Simulation summary

HSE06 ΔSCF predicts that an added Cu atom (bonded to 2 O at 1.82 to 1.87 Å and 1 H at 2.04 Å; 4.7 Å into the amorphous InGaZnO4 from the interface) at Cu on Ga's site with added H (charge -1; 3.7 Å into the amorphous InGaZnO4 from the interface) in a stack of simulation model 2 of a non-crystalline SiO2 layer over non-crystalline InGaZnO4 (remark: atoms' shifts narrowly missed their lab check; one small model of the interface; includes a wider rearrangement of the stack; a lower structure may be missing) has a difference of the Cu 2p binding energy from that of gaseous CuCl (the solid's counted from the valence band maximum of amorphous InGaZnO4, and the gas's from the vacuum level) of -10.17 eV.